With r2SCAN meta-GGA, we obtain for the 11 non-hydroxyl O atoms (those within 4 Å of the defect) at interstitial H (charge -1; as a hydroxyl; nearest metals Ga at 2.3 Å, Zn at 2.5 Å, In at 2.6 Å, In at 2.8 Å and Zn at 2.8 Å) in amorphous InGaZnO_x (In/Ga/Zn molar ratio 3/1/2) (remark: not checked against measurements; a learned potential made the glass; it may ionize in a larger cell; metals trap two of the electrons, and in HSE06 such forms are almost never as stable as charge +1; without the cell's charged background, about 0.2 eV higher per unit of positive charge) a mean initial-state O 1s binding-energy shift (relative to the same atoms without the defect) of 0.04 eV.
With r2SCAN meta-GGA, we obtain for the 90 O atoms in amorphous InGaZnO_x (In/Ga/Zn molar ratio 5/1/6) (defect-free, quenched sample 7) (remark: not checked against measurements; a learned potential made the glass) a mean initial-state O 1s binding-energy shift (of the 17 bonded to 3 In and 1 Zn, relative to the mean of all) of -0.01 eV, a mean initial-state O 1s binding-energy shift (of the 3 bonded to 1 In, 1 Ga and 1 Zn, relative to the mean of all) of -0.27 eV, a mean initial-state O 1s binding-energy shift (of the 3 bonded to 1 In, 1 Ga and 2 Zn, relative to the mean of all) of 0.23 eV and a mean initial-state O 1s binding-energy shift (of the 16 bonded to 1 In and 3 Zn, relative to the mean of all) of 0.04 eV.
Calculations on the 12 non-hydroxyl O atoms (those within 4 Å of the defect) at interstitial H (charge +1; as a hydroxyl; nearest metals Zn at 2.3 Å, Zn at 2.4 Å, Ga at 2.4 Å, Ga at 2.5 Å and In at 3.0 Å) in amorphous In-Ga-Zn oxide (In:Ga:Zn = 2:3:1) with r2SCAN meta-GGA (remark: not checked against measurements; a learned potential made the glass; without the cell's charged background, about 0.2 eV higher per unit of positive charge) yield a mean initial-state O 1s binding-energy shift (relative to the same atoms without the defect) of 0.05 eV.
Calculations on the 12 O atoms (those within 4 Å of the defect) at an O vacancy (charge +2; the missing O was bonded to 1 In and 2 Zn; nearest metals In at 2.2 Å, Zn at 2.3 Å, Zn at 2.5 Å, In at 3.2 Å and In at 3.7 Å) in a-InZnO (In:Zn = 5:1) with r2SCAN meta-GGA (remark: not checked against measurements; a learned potential made the glass; without the cell's charged background, about 0.2 eV higher per unit of positive charge) yield a mean initial-state O 1s binding-energy shift (relative to the same atoms without the defect) of 0.16 eV.